Calculated properties

Fe$_6$GaTl [P4/mmm] by DFT-r2SCAN -> elastic stiffness constant C$_{13}$ 122.1 GPa, elastic stiffness constant C$_{33}$ 168.9 GPa, elastic stiffness constant C$_{44}$ 102.4 GPa, largest local spin magnetic moment μ$_{spin}$ 2.752 Bohr magnetons, Poisson's ratio ν$_H$ in the Hill approximation 0.341
Ba2IrO4 [I4/mmm], on the lattice of Sr2IrO4 by DFT-r2SCAN -> elastic stiffness constant C$_{13}$ 115.9 GPa, elastic stiffness constant C$_{33}$ 399.8 GPa, elastic stiffness constant C$_{44}$ 30.13 GPa, Poisson's ratio ν$_H$ in the Hill approximation 0.366, polycrystalline longitudinal sound velocity 5.699 km s⁻¹, transverse acoustic velocity v$_T$ in polycrystalline form 2.621 km s⁻¹
Ti$_2$CrIr$_2$NiGa$_2$ [P$\bar{4}$m2] by DFT-r2SCAN (remark: doubtful) -> elastic stiffness constant C$_{13}$ 184.0 GPa, elastic stiffness constant C$_{33}$ 226.9 GPa, elastic stiffness constant C$_{44}$ 125.9 GPa, largest local spin magnetic moment μ$_{spin}$ 2.423 Bohr magnetons, orbital moment of the most magnetic element 0.038 Bohr magnetons, Poisson's ratio ν$_H$ in the Hill approximation 0.361
LiTiSe$_2$ [P$\bar{3}$m1], at a pressure of 4 GPa by DFT-PBEsol -> elastic stiffness constant C$_{13}$ 47.29 GPa, elastic stiffness constant C$_{33}$ 119.1 GPa, elastic stiffness constant C$_{44}$ 58.31 GPa, Poisson's ratio ν$_H$ in the Hill approximation 0.227, polycrystalline longitudinal sound velocity 5.263 km s⁻¹, transverse acoustic velocity v$_T$ in polycrystalline form 3.126 km s⁻¹
Fe$_2$PtMnNi$_4$ [P4/mmm] by DFT (LDA) -> elastic stiffness constant C$_{13}$ 163.1 GPa, elastic stiffness constant C$_{33}$ 333.0 GPa, elastic stiffness constant C$_{44}$ 145.5 GPa, largest local spin magnetic moment μ$_{spin}$ 2.731 Bohr magnetons, magnetocrystalline anisotropy energy E$_{MCA}$ (positive favors an easy axis) -0.345 meV atom⁻¹, magnetocrystalline anisotropy energy per unit volume (positive values favor an easy axis) -5.047 MJ/m³
S [I4/mmm] by rVV10 -> elastic stiffness constant C$_{13}$ 5.41 GPa, elastic stiffness constant C$_{33}$ 44.67 GPa, elastic stiffness constant C$_{44}$ 6.66 GPa, Poisson's ratio ν$_H$ in the Hill approximation 0.313 [experiment: S (amorphous, glassy): Poisson's ratio 0.379 (273 K)]
Y2PtZn [P4/mmm], on the lattice of Y2NiZn by DFT-r2SCAN -> elastic stiffness constant C$_{13}$ 76.40 GPa, elastic stiffness constant C$_{33}$ 137.5 GPa, elastic stiffness constant C$_{44}$ 49.57 GPa, Poisson's ratio ν$_H$ in the Hill approximation 0.310, polycrystalline longitudinal sound velocity 4.333 km s⁻¹, transverse acoustic velocity v$_T$ in polycrystalline form 2.274 km s⁻¹
Pd2AuAl [P4/mmm] by DFT-PBEsol -> elastic stiffness constant C$_{13}$ 163.3 GPa, elastic stiffness constant C$_{33}$ 212.6 GPa, elastic stiffness constant C$_{44}$ 81.93 GPa, Poisson's ratio ν$_H$ in the Hill approximation 0.365, polycrystalline longitudinal sound velocity 4.519 km s⁻¹, transverse acoustic velocity v$_T$ in polycrystalline form 2.080 km s⁻¹
Fe$_5$Sn [P4/mmm] by DFT-HSE06 -> elastic stiffness constant C$_{13}$ 68.24 GPa, elastic stiffness constant C$_{33}$ 166.0 GPa, elastic stiffness constant C$_{44}$ 51.37 GPa, largest local spin magnetic moment μ$_{spin}$ 3.188 Bohr magnetons, Poisson's ratio ν$_H$ in the Hill approximation 0.289
CaPdAs [P$\bar{6}$m2] by DFT-r2SCAN -> elastic stiffness constant C$_{13}$ 51.08 GPa, elastic stiffness constant C$_{33}$ 63.12 GPa, elastic stiffness constant C$_{44}$ 30.52 GPa, Poisson's ratio ν$_H$ in the Hill approximation 0.327, polycrystalline longitudinal sound velocity 4.394 km s⁻¹, transverse acoustic velocity v$_T$ in polycrystalline form 2.227 km s⁻¹
SrNiH$_6$ [R$\bar{3}$m] by DFT-PBEsol -> elastic stiffness constant C$_{13}$ 26.03 GPa, elastic stiffness constant C$_{33}$ 63.37 GPa, elastic stiffness constant C$_{44}$ 24.54 GPa, median of the energy distribution of optical transitions 4.305 eV, Poisson's ratio ν$_H$ in the Hill approximation 0.242, polycrystalline longitudinal sound velocity 4.622 km s⁻¹
Rb2CaF2I2 [I4/mmm] by DFT-r2SCAN -> elastic stiffness constant C$_{13}$ 6.39 GPa, elastic stiffness constant C$_{33}$ 26.35 GPa, elastic stiffness constant C$_{44}$ 9.09 GPa, Poisson's ratio ν$_H$ in the Hill approximation 0.229, polycrystalline longitudinal sound velocity 3.106 km s⁻¹, transverse acoustic velocity v$_T$ in polycrystalline form 1.841 km s⁻¹
Pd$_2$AuSn [P4/mmm] by DFT-r2SCAN -> elastic stiffness constant C$_{13}$ 142.0 GPa, elastic stiffness constant C$_{33}$ 181.3 GPa, elastic stiffness constant C$_{44}$ 45.92 GPa, Poisson's ratio ν$_H$ in the Hill approximation 0.397, polycrystalline longitudinal sound velocity 3.915 km s⁻¹, transverse acoustic velocity v$_T$ in polycrystalline form 1.616 km s⁻¹
Ag2Ni5 [I4/mmm] by DFT-PBEsol -> elastic stiffness constant C$_{13}$ 160.1 GPa, elastic stiffness constant C$_{33}$ 207.6 GPa, elastic stiffness constant C$_{44}$ 86.69 GPa, largest local spin magnetic moment μ$_{spin}$ 0.636 Bohr magnetons, Poisson's ratio ν$_H$ in the Hill approximation 0.345, polycrystalline longitudinal sound velocity 5.148 km s⁻¹
InAl3SbAs3 [P3m1] by DFT-PBEsol -> elastic stiffness constant C$_{13}$ 32.28 GPa, elastic stiffness constant C$_{33}$ 128.5 GPa, elastic stiffness constant C$_{44}$ 24.97 GPa, Poisson's ratio ν$_H$ in the Hill approximation 0.284, empirical Vickers hardness estimate 4.725 GPa, polycrystalline longitudinal sound velocity 4.867 km s⁻¹
Sr$_2$NiO$_3$F [P4/nmm] by DFT-PBEsol -> elastic stiffness constant C$_{13}$ 72.63 GPa, elastic stiffness constant C$_{33}$ 177.3 GPa, elastic stiffness constant C$_{44}$ 43.05 GPa, largest local spin magnetic moment μ$_{spin}$ 0.643 Bohr magnetons, Poisson's ratio ν$_H$ in the Hill approximation 0.296, polycrystalline longitudinal sound velocity 5.817 km s⁻¹
NbC [P$\bar{6}$m2] by DFT-PBEsol -> elastic stiffness constant C$_{13}$ 144.1 GPa, elastic stiffness constant C$_{33}$ 724.5 GPa, elastic stiffness constant C$_{44}$ 46.52 GPa, Poisson's ratio ν$_H$ in the Hill approximation 0.334 [experiment: NbC (fcc, Fm-3m): Poisson's ratio 0.21]
RuNiSi [P4/nmm], on the lattice of PtNiSi by DFT-r2SCAN -> elastic stiffness constant C$_{13}$ 150.4 GPa, elastic stiffness constant C$_{33}$ 372.6 GPa, elastic stiffness constant C$_{44}$ 105.2 GPa, largest local spin magnetic moment μ$_{spin}$ 1.219 Bohr magnetons, Poisson's ratio ν$_H$ in the Hill approximation 0.319
Ti$_2$CoVSi$_2$ [R3m] by DFT-PBEsol -> elastic stiffness constant C$_{13}$ 88.61 GPa, elastic stiffness constant C$_{33}$ 244.5 GPa, elastic stiffness constant C$_{44}$ 75.74 GPa, largest local spin magnetic moment μ$_{spin}$ 1.054 Bohr magnetons, Poisson's ratio ν$_H$ in the Hill approximation 0.294, polycrystalline longitudinal sound velocity 7.054 km s⁻¹
FeBr4 [I-42m] by rVV10 -> elastic stiffness constant C$_{13}$ 13.87 GPa, elastic stiffness constant C$_{33}$ 22.00 GPa, elastic stiffness constant C$_{44}$ 5.07 GPa, largest local spin magnetic moment μ$_{spin}$ 3.202 Bohr magnetons, Poisson's ratio ν$_H$ in the Hill approximation 0.387
La2Se2HF [P-6m2] by DFT (LDA) -> elastic stiffness constant C$_{13}$ 51.42 GPa, elastic stiffness constant C$_{33}$ 127.2 GPa, elastic stiffness constant C$_{44}$ 55.65 GPa, Poisson's ratio ν$_H$ in the Hill approximation 0.253, polycrystalline longitudinal sound velocity 4.948 km s⁻¹, transverse acoustic velocity v$_T$ in polycrystalline form 2.844 km s⁻¹
Hf$_4$N$_2$O$_5$ [I4cm] by HISS -> elastic stiffness constant C$_{13}$ 133.4 GPa, elastic stiffness constant C$_{33}$ 478.2 GPa, elastic stiffness constant C$_{44}$ 109.9 GPa, Poisson's ratio ν$_H$ in the Hill approximation 0.275, polycrystalline longitudinal sound velocity 6.370 km s⁻¹, transverse acoustic velocity v$_T$ in polycrystalline form 3.551 km s⁻¹
La$_2$Ni$_{17}$ [R$\bar{3}$m] by DFT-PBEsol -> elastic stiffness constant C$_{13}$ 106.2 GPa, elastic stiffness constant C$_{33}$ 295.6 GPa, elastic stiffness constant C$_{44}$ 69.76 GPa, largest local spin magnetic moment μ$_{spin}$ 0.486 Bohr magnetons, Poisson's ratio ν$_H$ in the Hill approximation 0.300, polycrystalline longitudinal sound velocity 5.508 km s⁻¹
NbFe$_2$Ni$_5$ [I4/mmm] by DFT-r2SCAN -> elastic stiffness constant C$_{13}$ 165.1 GPa, elastic stiffness constant C$_{33}$ 285.5 GPa, elastic stiffness constant C$_{44}$ 116.2 GPa, largest local spin magnetic moment μ$_{spin}$ 2.733 Bohr magnetons, Poisson's ratio ν$_H$ in the Hill approximation 0.321, polycrystalline longitudinal sound velocity 5.925 km s⁻¹
Sr3Al [P4/mmm] by HSE12s -> elastic stiffness constant C$_{13}$ 11.94 GPa, elastic stiffness constant C$_{33}$ 23.52 GPa, elastic stiffness constant C$_{44}$ 15.51 GPa, polycrystalline longitudinal sound velocity 3.457 km s⁻¹, transverse acoustic velocity v$_T$ in polycrystalline form 2.070 km s⁻¹, elastic Debye temperature θ$_D$ 194.0 K
ordered In$_{0.2}$Al$_{0.8}$Sb$_{0.4}$As$_{0.6}$ [I$\bar{4}$m2] by DFT-PBEsol -> elastic stiffness constant C$_{13}$ 45.83 GPa, elastic stiffness constant C$_{33}$ 89.07 GPa, elastic stiffness constant C$_{44}$ 41.15 GPa, Poisson's ratio ν$_H$ in the Hill approximation 0.275, empirical Vickers hardness estimate 4.846 GPa, polycrystalline longitudinal sound velocity 4.865 km s⁻¹
Ta2Mn [I4/mmm] by DFT-r2SCAN -> elastic stiffness constant C$_{13}$ 158.1 GPa, elastic stiffness constant C$_{33}$ 378.0 GPa, elastic stiffness constant C$_{44}$ 103.5 GPa, Poisson's ratio ν$_H$ in the Hill approximation 0.296, polycrystalline longitudinal sound velocity 5.080 km s⁻¹, transverse acoustic velocity v$_T$ in polycrystalline form 2.737 km s⁻¹
ordered Zn$_{0.25}$Cd$_{0.75}$Te$_{0.25}$Se$_{0.75}$ [R3m] by DFT-PBEsol -> elastic stiffness constant C$_{13}$ 36.41 GPa, elastic stiffness constant C$_{33}$ 84.33 GPa, elastic stiffness constant C$_{44}$ 14.90 GPa, Poisson's ratio ν$_H$ in the Hill approximation 0.352, polycrystalline longitudinal sound velocity 3.618 km s⁻¹, transverse acoustic velocity v$_T$ in polycrystalline form 1.729 km s⁻¹
GdCuAl$_4$Ge$_2$ [R$\bar{3}$m] by DFT-PBEsol -> elastic stiffness constant C$_{13}$ 44.53 GPa, elastic stiffness constant C$_{33}$ 154.9 GPa, elastic stiffness constant C$_{44}$ 58.75 GPa, largest local spin magnetic moment μ$_{spin}$ 6.959 Bohr magnetons, Poisson's ratio ν$_H$ in the Hill approximation 0.232, polycrystalline longitudinal sound velocity 5.531 km s⁻¹
K$_2$HgTiSe$_4$ [I$\bar{4}$2m] by DFT-r2SCAN -> elastic stiffness constant C$_{13}$ 12.82 GPa, elastic stiffness constant C$_{33}$ 66.30 GPa, elastic stiffness constant C$_{44}$ 12.69 GPa, Poisson's ratio ν$_H$ in the Hill approximation 0.266, polycrystalline longitudinal sound velocity 3.036 km s⁻¹, transverse acoustic velocity v$_T$ in polycrystalline form 1.714 km s⁻¹
L11 PtCu by DFT-r2SCAN -> elastic stiffness constant C$_{13}$ 141.5 GPa, elastic stiffness constant C$_{33}$ 341.8 GPa, elastic stiffness constant C$_{44}$ 59.12 GPa, Poisson's ratio ν$_H$ in the Hill approximation 0.330, polycrystalline longitudinal sound velocity 4.592 km s⁻¹, transverse acoustic velocity v$_T$ in polycrystalline form 2.314 km s⁻¹
La$_2$ZrN$_2$Se$_2$ [I4/mmm] by DFT-PBEsol -> elastic stiffness constant C$_{13}$ 43.15 GPa, elastic stiffness constant C$_{33}$ 156.6 GPa, elastic stiffness constant C$_{44}$ 41.69 GPa, Poisson's ratio ν$_H$ in the Hill approximation 0.255, polycrystalline longitudinal sound velocity 5.382 km s⁻¹, transverse acoustic velocity v$_T$ in polycrystalline form 3.085 km s⁻¹